Task: estimate the r2SCAN ΔSCF on r2SCAN+rVV10 geometries result for a P atom (in C4H11O3P; bonded to 3 O and C) of reacted BuPO3H2 (bonded to the surface, from which Cl came loose) on Si(100)-(2×1), with one Cl on each dimer atom (coverage 0.42 per nm²) (remark: its lab check passed, but had no case like this; other products may be lower).
Answer: P 2p3/2 core-level binding energy (CLBE, from the surface's pre-adsorption vacuum level, aligned to one measured peak) 140.17 eV